First-principles data

CsNaBi2Ti4O12 in Amm2, no. 38, -1.5% biaxial (001) strain at constant perpendicular cell length
functional: DFT-PBEsol
average electron effective mass: 0.50 m_e

chalcopyrite CuBSe2, -4.5% (001) biaxial strain
functional: DFT-PBEsol
average electron effective mass: 0.41 m_e